DFT results

Compound, Symmetry, System, Theory, Remark, Work function [eV]
Ag2Au8Cr, "P-1, no. 2", "(100) surface, 9.8 Å thick", HSE06 hybrid DFT, not the ground state, 4.8
MoIr8, I4/mmm, "(100) surface, 4.1 Å film", GGA-PBEsol, -, 5.0